Simulation summary

Compound & Symmetry & Case & Method & Lattice constant a [Å] & b lattice parameter [Å] & c [Å] & Crystallographic density Dx [g cm⁻³] & Average nearest-neighbour interatomic distance [Å] & Shortest S–X distance (X in the first shell) [Å] \\
\hline
monoclinic ordered GeS0.5Te0.5 & #8 & at 2 GPa & DFT (r2SCAN) & 7.357 & 3.976 & 13.09 & 5.432 & 2.579 & 2.435 \\